Simulation summary

Task: estimate the r²SCAN+rVV10 result for a C atom (in CO; bonded to O, and to Cu of the surface) of reacted Cr(CO)6 (split into C5CrO5 (on Cu) and CO (on Cu)) on bare Cu(111) surface (1.14 nm⁻² coverage) (remark: other products may be lower).
Answer: bond length C-O 1.14 Å, bond length C-Cu (to the surface) 1.84 Å and height above the adsorbate-free surface's top heavy atom 1.9 Å

Q: What does scalar-relativistic r²SCAN give for an isolated neutral Fe–Ag atom pair (lowest of the calculated electronic states)?
A: The highest occupied orbital energy (0.3 Å apart) is -4.91 eV, the highest occupied orbital energy (0.35 Å apart) is -5.76 eV, the highest occupied orbital energy (0.4 Å apart) is -6.02 eV, the highest occupied orbital energy (0.45 Å apart) is -5.60 eV, the highest occupied orbital energy (0.5 Å apart) is -5.23 eV and the highest occupied orbital energy (0.6 Å apart) is -4.52 eV.